compound; system; method; remark; thermochemical threshold at 0 K [eV]
dissociative electron ionisation of an isolated TaOF molecule into TaF⁺, atomic oxygen and 2 outgoing electrons; -; ωB97M-V//ωB97X-D3(BJ); "not checked against measurements; spin-contaminated"; 15.41
dissociative electron attachment to gas-phase SiClBrI2 yielding SiBrI2⁻ + Cl; -; CCSD(T)//ωB97X-D3(BJ); not checked against measurements; 1.12
negative-ion formation pathway Li(OH) + e⁻ → OH⁻ + Li in the gas phase; -; r²SCAN-D4//ωB97X-D3(BJ); not checked against measurements; 2.55
electron-attachment-induced cleavage of vapor-phase IrO2(OH) into neutral IrO(OH) and the atomic oxygen anion; -; B2GP-PLYP-D3(BJ)//ωB97X-D3(BJ); not checked against measurements; 3.37
electron-impact ion-pair formation from gas-phase MoF2(OH) yielding MoF2⁺ and OH⁻; -; ωB97M-V//ωB97X-D3(BJ); not checked against measurements; 11.39
gas-phase ion-pair formation e⁻ + RuCp(SiH3)(CO) → Ru(SiH3)(CO)⁺ (rearranged) + Cp⁻ + e⁻; -; PBE0-D3(BJ)//ωB97X-D3(BJ); not checked against measurements; 9.60
gas-phase dissociative electron attachment e⁻ + GaCl2(OMe) → GaCl2⁻ + OCH3; -; CCSD(T)//ωB97X-D3(BJ); not checked against measurements; 0.71
the gas-phase dissociative ionization e⁻ + BF3(NH3) → BF3⁺ + NH3 + 2 e⁻; -; CCSD(T)//ωB97X-D3(BJ); not checked against measurements; 16.45
the gas-phase dissociative ionization e⁻ + CoH → Co⁺ + H + 2 e⁻; -; PBE0-D3(BJ)//ωB97X-D3(BJ); "not checked against measurements; the double hybrid and the other functionals disagree"; 10.12
reaction AlH(OH2)(g) + e⁻ → AlH⁻(g) + H2O(g); -; PBE0-D3(BJ)//ωB97X-D3(BJ); "not checked against measurements; a structure keeps a stray imaginary mode"; 0.08
the gas-phase dissociative electron attachment e⁻ + CF3NO → CF3N⁻ + O; parent molecule: trifluoronitrosomethane; B2GP-PLYP-D3(BJ)//ωB97X-D3(BJ); not checked against measurements; 2.49
the gas-phase ion-pair formation e⁻ + TaClBr → TaBr⁺ + Cl⁻ + e⁻; -; CCSD(T)//ωB97X-D3(BJ); "not checked against measurements; a ground state's spin is unsure"; 8.98
gas-phase dissociative ionization e⁻ + BCl2(acac) → BCl(acac)⁺ + Cl + 2 e⁻; acac: acetylacetonato; B2GP-PLYP-D3(BJ)//ωB97X-D3(BJ); not checked against measurements; 9.41
gas-phase ion-pair dissociation e⁻ + MoO2Cl(OH) → MoOCl(OH)⁺ + O⁻ + e⁻; -; B2GP-PLYP-D3(BJ)//ωB97X-D3(BJ); not checked against measurements; 13.65
the gas-phase dissociative ionization e⁻ + ReO3(OH) → ReO2(OH)⁺ + O + 2 e⁻; -; r²SCAN-D4//ωB97X-D3(BJ); not checked against measurements; 15.58
dissociative electron ionisation of an isolated PbF4 molecule into PbF3⁺, atomic fluorine and 2 outgoing electrons; -; PBE0-D3(BJ)//ωB97X-D3(BJ); not checked against measurements; 13.80